Simulation summary

LaCu$_{2}$Al$_{2}$ [I4/mmm, no. 139] was studied in r2SCAN, where its plasma frequency equals 5.16 eV, its Fermi-surface rms average of v$_{F}$ equals 5.78 ×10⁵ m/s, its bulk resistivity × electron mean free path equals 11.3 ×10⁻¹⁶ Ω m², its minimum plasma energy ħω_p equals 4.14 eV, its largest principal value of ω$_{p}$ equals 5.60 eV and its product of resistivity and electron mean free path along the most favourable axis equals 9.60 ×10⁻¹⁶ Ω m².

PtAu$_{2}$Zn$_{7}$ [P3m1, no. 156] was studied in r2SCAN, where its plasma frequency equals 7.08 eV, its Fermi-surface rms average of v$_{F}$ equals 11.0 ×10⁵ m/s, its bulk resistivity × electron mean free path equals 11.4 ×10⁻¹⁶ Ω m², its minimum plasma energy ħω_p equals 6.19 eV, its largest principal value of ω$_{p}$ equals 7.48 eV and its product of resistivity and electron mean free path along the most favourable axis equals 10.1 ×10⁻¹⁶ Ω m².

Within r2SCAN, Ca$_{5}$PtAu$_{2}$ [Pbam, no. 55] is found to have a plasma frequency of 3.03 eV, a Fermi-surface rms average of v$_{F}$ of 4.39 ×10⁵ m/s, a bulk resistivity × electron mean free path of 25.0 ×10⁻¹⁶ Ω m², a minimum plasma energy ħω_p of 2.55 eV, a largest principal value of ω$_{p}$ of 3.27 eV and a product of resistivity and electron mean free path along the most favourable axis of 22.0 ×10⁻¹⁶ Ω m².

Within r2SCAN, ZrMn$_{4}$B$_{2}$ [Cmmm, no. 65] is found to have a plasma frequency of 3.17 eV, a Fermi-surface rms average of v$_{F}$ of 3.40 ×10⁵ m/s, a bulk resistivity × electron mean free path of 17.9 ×10⁻¹⁶ Ω m², a minimum plasma energy ħω_p of 1.64 eV, a largest principal value of ω$_{p}$ of 4.08 eV and a product of resistivity and electron mean free path along the most favourable axis of 10.5 ×10⁻¹⁶ Ω m².